| compound | space group | case | method | largest lasting moment of a d shell in the paramagnet [μB] | largest instantaneous moment of a d shell [μB] | mass enhancement of the quasiparticles |
|---|---|---|---|---|---|---|
| RuFeAl₂ (110) surface | Fm3̄m, no. 225 | t_film = 6.2 Å | PBEsol+DMFT | 1.955 | 2.348 | 3.237 |